Calculated properties

Calculations on tetragonal Y2MnGaC [#123] with r²SCAN+SOC yield a Mn orbital moment for magnetization along the c axis of 0.008 μ_B and a manganese orbital moment m_orb for S ∥ a of 0.003 μ_B.
With r²SCAN+rVV10, we obtain for recoil-free γ-ray resonance absorption by gold-197 in monoclinic KAuI2Br2 [#14] an Au quadrupole splitting of 0.88 mm/s, a Vzz at the Au nucleus of 8.13 ×10²¹ V/m² and an Au quadrupolar asymmetry parameter ηQ of 0.39.
Calculations on the Nb_{Hf} defect in β-HfMo2O8 [#15] (under the most favorable growth conditions for the defect) with r²SCAN with HSE06 band edges (remark: further charges may be stable) yield a defect formation energy E^f for a mid-gap Fermi level of -0.13 eV.
With r2SCAN meta-GGA, we obtain for tetragonal IrPt4Cu3 [#139] a Vzz at the Ir nucleus of -2.01 ×10²¹ V/m², an Ir quadrupolar asymmetry parameter ηQ of 0.00, an Ir quadrupolar coupling magnitude of 39.7 MHz, a highest zero-field quadrupole resonance frequency of the Ir nuclei of 19.9 MHz, a Vzz at the Pt nucleus of 5.24 ×10²¹ V/m² and a Pt quadrupolar asymmetry parameter ηQ of 0.58.
Calculations on 1L-BiITe/1L-In2Se3-oct with HSE06 with a spin-orbit shift yield a calculated energy gap of the bottom layer of 1.504 eV and a calculated energy gap of the top layer of 0.974 eV.
Calculations on the Al_{Ti} defect in monoclinic PbTi3O7 [#11] (Wyckoff site 2e at 0.69, 0.25, 0.57, growth conditions giving the lowest defect formation energy) with r²SCAN with HSE06 band edges (remark: further charges may be stable) yield an energy of formation for net charge -1 with the electron chemical potential at the VBM of 1.78 eV.
Calculations on Ag2MoI4O14 [C2/c] (on the r2SCAN structure) with G0W0 and the Bethe-Salpeter equation, for the lowest exciton, which may be dark or indirect (remark: estimated for the indirect exciton, with the direct one at 3.58 eV) yield a calculated optical band gap energy of 3.43 eV.
Calculations on cubic SbTe3O8 [#206] with r2SCAN meta-GGA yield a ΔEf of -1.09 eV atom⁻¹.
With r²SCAN+SOC, we obtain for electrons in Li2B6O9F2 [Cc] a Seebeck coefficient S at T = 300 K and doping concentration 1e+21 cm⁻³ of -13 uV/K.
Calculations on rhombohedral Sc2ZrS [#160] with r2SCAN meta-GGA yield a number of interstitial electrons per formula unit of 0.07.
With r²SCAN+SOC, we obtain for monoclinic LaMnN3 [#12] an anisotropy constant K of 0.11 MJ/m³ and a magnetic anisotropy ΔE of 0.049 meV per magnetic atom.
With r²SCAN+SOC, we obtain for monoclinic BaPd(SeO3)2 [#15] an intrinsic carrier concentration at 900 K of 4.4e+15 cm⁻³.